DFT results

BaGa4O7 (space group P6_3/m, #176) / HISS / B0: 163 GPa
La4PdPSe2 (space group P2/m, #10) / PBEsol / B0: 74 GPa
Ba2SrCaTe4 (space group P2/m, #10) / PBEsol / B0: 35 GPa
HgZnSSe (space group Pm, #6) / Stillinger-Weber (force field) / B0: 70 GPa
WMo2Ru5 (space group Fmm2, #42) / r2SCAN / B0: 310 GPa
CoNi2Ga6 (space group P-3m1, #164) / PBEsol / B0: 124 GPa
La2Zn7Ag (space group Amm2, #38) / PET-OMat-S (machine-learned potential) / B0: 65 GPa
Ba3Cu2Si4 (space group C2/m, #12) / PET-OMat-S (machine-learned potential) / B0: 50 GPa
La3Ga2Ge4 (space group C2/m, #12) / PBEsol / B0: 71 GPa
ZrNiSi2 (space group Cmcm, #63) / SevenNet-l3i5 (machine-learned potential) / B0: 158 GPa
Ba4AsSe2 (space group Cmcm, #63) / MACE-MPA-0 (machine-learned potential) / B0: 32 GPa
Cs2Ca2H2ClF3 (space group Fmmm, #69) / HISS / B0: 36 GPa